DFT results

Formula; System; Theory; Remark; Transport cross section at 100 eV [Å²]; Transport cross section at 300 eV [Å²]; Transport cross section at 1000 eV [Å²]; Transport cross section at 3000 eV [Å²]
chlorine–bromine neutral-atom pair in isolation; lowest electronic state found, classical scattering by the repulsive part of the potential, by centre-of-mass energy; scalar-relativistic r2SCAN; not checked against measurements; 3.88; 2.30; 1.11; 0.532
an isolated pair of neutral Be and Ga atoms; lowest electronic state found, classical scattering by the repulsive part of the potential, by centre-of-mass energy; scalar-relativistic Hartree-Fock; not checked against measurements; 1.88; 0.986; 0.411; 0.160
iodine–platinum neutral-atom pair in isolation; lowest electronic state found, classical scattering by the repulsive part of the potential, by centre-of-mass energy; scalar-relativistic r2SCAN; not checked against measurements; 5.71; 3.84; 2.24; 1.26
potassium–calcium neutral-atom pair in isolation; lowest electronic state found, classical scattering by the repulsive part of the potential, by centre-of-mass energy; scalar-relativistic Hartree-Fock; not checked against measurements; 3.94; 2.09; 0.959; 0.418
lithium–oxygen neutral-atom pair in isolation; lowest electronic state found, classical scattering by the repulsive part of the potential, by centre-of-mass energy; scalar-relativistic Hartree-Fock; not checked against measurements; 0.824; 0.354; 0.123; 0.0355
krypton–palladium neutral-atom pair in isolation; lowest electronic state found, classical scattering by the repulsive part of the potential, by centre-of-mass energy; scalar-relativistic MP2; not checked against measurements; 4.61; 3.00; 1.69; 0.881
lanthanum–lutetium neutral-atom pair in isolation; lowest electronic state found, classical scattering by the repulsive part of the potential, by centre-of-mass energy; scalar-relativistic PBE0; not checked against measurements; 5.62; 3.64; 2.09; 1.18
nitrogen–potassium neutral-atom pair in isolation; lowest electronic state found, classical scattering by the repulsive part of the potential, by centre-of-mass energy; scalar-relativistic ωB97M-V; not checked against measurements; 2.02; 1.18; 0.499; 0.196
an isolated pair of neutral H and Sc atoms; lowest electronic state found, classical scattering by the repulsive part of the potential, by centre-of-mass energy; scalar-relativistic LDA; not checked against measurements; 0.805; 0.353; 0.106; 0.0281
phosphorus–bromine neutral-atom pair in isolation; lowest electronic state found, classical scattering by the repulsive part of the potential, by centre-of-mass energy; scalar-relativistic PBE0; not checked against measurements; 3.75; 2.14; 1.05; 0.490
zirconium–xenon neutral-atom pair in isolation; lowest electronic state found, classical scattering by the repulsive part of the potential, by centre-of-mass energy; scalar-relativistic Hartree-Fock; not checked against measurements; 6.14; 3.70; 1.94; 1.04
chromium–manganese neutral-atom pair in isolation; lowest electronic state found, classical scattering by the repulsive part of the potential, by centre-of-mass energy; scalar-relativistic r2SCAN; not checked against measurements; 2.77; 1.76; 0.989; 0.510
iron–tungsten neutral-atom pair in isolation; lowest electronic state found, classical scattering by the repulsive part of the potential, by centre-of-mass energy; scalar-relativistic CCSD(T); "not checked against measurements; a point of its curve is missing; less sure, as one determinant describes the pair poorly"; 3.83; 2.57; 1.53; 0.853
an isolated pair of neutral Ar and Hg atoms; lowest electronic state found, classical scattering by the repulsive part of the potential, by centre-of-mass energy; scalar-relativistic r2SCAN; not checked against measurements; 4.59; 2.79; 1.52; 0.783
an isolated pair of neutral Cs and Pt atoms; lowest electronic state found, classical scattering by the repulsive part of the potential, by centre-of-mass energy; scalar-relativistic Hartree-Fock; not checked against measurements; 5.80; 3.90; 2.29; 1.28
an isolated pair of neutral Sc and Ta atoms; lowest electronic state found, classical scattering by the repulsive part of the potential, by centre-of-mass energy; scalar-relativistic r2SCAN; not checked against measurements; 4.09; 2.60; 1.46; 0.770